Simulation summary

HSE06 gives Fe(SO₄)₂ (space group R3) a calculated E_gap of 0.8 eV.
HSE06 gives Bi₃Ni₁₈AsS₁₆ (space group I4/mmm) a calculated E_gap of 0.0 eV.
HSE06 gives NaNi₂NpO₆ (space group R3) a calculated E_gap of 2.5 eV.
HSE06 gives Na₇BiO₆ (space group C2/m) a calculated E_gap of 2.8 eV.
HSE06 gives CsAu₃Te₂ (space group P-3m1) a calculated E_gap of 2.5 eV.
r2SCAN gives Ba₂Au₄Zn₃Bi (space group P-4m2) a calculated E_gap of 0.0 eV.
r2SCAN predicts that LiSb(BO₃)₂ (space group P2₁/c) has a calculated E_gap of 4.3 eV.
r2SCAN predicts that CuMnRhSe₄ (space group Imma) has a calculated E_gap of 0.0 eV.
HSE06 gives UFeSi (space group Pnma) a calculated E_gap of 0.0 eV.
HSE06 gives Tl₂InPaCl₈ (space group P2/m) a calculated E_gap of 2.0 eV.
HSE06 predicts that Ba₂MnS₃ (space group Pnma) has a calculated E_gap of 2.8 eV.
GW (G₀W₀@r²SCAN) predicts that KHSeO3 (space group P-1) has a calculated E_gap of 7.4 eV.
HSE06 gives V₄OF₁₁ (space group P1) a calculated E_gap of 2.8 eV.
HSE06 gives BaAl(PO₄)₂ (space group P-3m1) a calculated E_gap of 0.0 eV.
HSE06 predicts that Rb2AgF6 (space group I4/mmm) has a calculated E_gap of 2.0 eV.
HSE06 gives Mn₂PuO₆ (space group Pnnm) a calculated E_gap of 1.3 eV.
r2SCAN predicts that NbNi₁₅Al₄ (space group P4/mmm) has a calculated E_gap of 0.0 eV.
HSE06 gives C₁₂H₁₄CoLiN₁₀O₂ (space group C2/c) a calculated E_gap of 6.1 eV.
r²SCAN+rVV10 gives CsK₂PtO₂ (space group Pnnm) a calculated E_gap of 0.3 eV.
HSE06 predicts that GaSiAsS (space group P3m1) has a calculated E_gap of 1.8 eV.
HSE06 predicts that Rb₂Sc₂PaSe₆ (space group C2/m) has a calculated E_gap of 1.9 eV.
r2SCAN gives YMg₇Cu₅ (space group Imm2) a calculated E_gap of 0.0 eV.
HSE06 predicts that Rb₂K₂SI₂ (space group I4/mmm) has a calculated E_gap of 2.4 eV.
HSE06 gives Sr₄NiTaO₈ (space group Cmmm) a calculated E_gap of 1.8 eV.
r²SCAN+rVV10 gives Rb₃SmSc₂Te₆ (space group C2/m) (remark: 4f levels left out) a calculated E_gap of 1.2 eV.
r2SCAN predicts that YMnZn₁₁ (space group C2/m) has a calculated E_gap of 0.0 eV.
HSE06 gives Cs2NaSc3F12 (space group R-3m) a calculated E_gap of 8.7 eV.
HSE06 predicts that CsKCaBr₄ (space group I4mm) has a calculated E_gap of 5.4 eV.
HSE06 predicts that C24H24B2O6 (space group P-1) has a calculated E_gap of 3.9 eV.
HSE06 predicts that NaSbTeSe (space group R3m) has a calculated E_gap of 1.3 eV.
HSE06 gives Cr₃Co₂Ga₂ (space group R3m) a calculated E_gap of 0.0 eV.
HSE06 predicts that SbI₃Br₂Cl₆ (space group P-1) has a calculated E_gap of 2.1 eV.